1. HfZrSe2Te2 (P-3m1), +1% biaxial strain in the (0001) plane: HSE06+D3(BJ) density of states within about 0.2 eV of the Fermi level 0.170 states/eV per atom, energy relative to the unstrained cell 2.067 meV/atom, mean in-plane stress, positive in tension 1.017 GPa
2. Cu2SnS3 (Imm2), at 12 GPa: LDA density of states within about 0.2 eV of the Fermi level 0.020 states/eV per atom
3. A15 Mo3Sn: WC density of states within about 0.2 eV of the Fermi level 0.595 states/eV per atom
4. ZrW2N3 (Cm): GGA-PBEsol density of states within about 0.2 eV of the Fermi level 0.318 states/eV per atom, shear modulus (Hill average) 196.7 GPa, Young's modulus (Hill average) 494.9 GPa, Drude plasma energy (mean over directions) 3.938 eV, resistivity times mean free path, ρλ (mean over directions) 15.07 10⁻¹⁶ Ω m², Poisson's ratio (Hill average) 0.258